DFT results

- FeRu3Ga12 intermetallic (Amm2, #38), (001) in-plane biaxial strain of +2.4%: hybrid DFT (HSE06) computed smallest valence-to-conduction band gap at the same k-point 1.128 eV, strain energy 14.27 meV per atom, direction-averaged in-plane stress σip (positive for tension) 5.397 GPa
- indium gallium aluminum phosphide (InGaAlP3) (P3m1, #156), biaxially strained by +1.5% in the (0001) plane, cell otherwise fixed: DFT (PBEsol) computed smallest valence-to-conduction band gap at the same k-point 0.949 eV